* the reaction Me-amd* + NH3* → HMe-amd* + NH2* on Ni(111), HMe-amd: N,N'-dimethylacetamidine, Me-amd: N,N'-dimethylacetamidinate: harmonic transition-state theory on RPBE//rev-vdW-DF2 log10 of the forward rate constant in s⁻¹ (200 °C, per site at unit coverages) -0.5, log10 of the forward rate constant in s⁻¹ (300 °C, per site at unit coverages) 1.4, log10 of the forward rate constant in s⁻¹ (400 °C, per site at unit coverages) 2.7, log10 of the backward rate constant in s⁻¹ (300 °C, per site at unit coverages) 9.7